Calculated properties

Crystal; Space group; Theory; Remark; Highest Γ-point phonon frequency [1/cm]
KTcBr6; R-3; PET-OMat-S (machine-learned potential); without LO-TO splitting; 208
Cs2LiRhF6; Fm-3m; DFT (LDA); without LO-TO splitting; 501
V3C2; Cmcm; DFT-r2SCAN; without LO-TO splitting; 781
Ga2ScAlO6; C2/m; DFT-PBEsol; without LO-TO splitting; 716